{"formula": "clean GaAs(111)B-2×2", "case": "neutral S atom on As's site, 1.66 nm² cell", "xc": "r2SCAN+rVV10", "remark": "includes a rearrangement of the surface; its electronic state is in doubt", "mean S–host bond length with S two atomic layers below the topmost layer [Å]": 2.44}